1. Sr2HfAlO6 (Fm-3m): HISS calculated bandgap energy 0.00 eV
2. LiTiB (#63): DFT-PBEsol K0 51 GPa
3. Al5P2AsSb2 (#160): optB86b-vdW CBM effective mass 0.36 m_0
4. Sr2P (#141): DFT (r2SCAN) electronic density of states near the Fermi level (within about 0.2 eV) 0.779 states/eV per atom, direction-averaged Drude plasma frequency 1.512 eV, free-carrier plasma energy in the ab plane 1.480 eV, ωp ∥ c 1.574 eV, ρ0λ averaged over transport directions 49.36 10⁻¹⁶ Ω m², ρλ perpendicular to the c-axis 46.51 10⁻¹⁶ Ω m²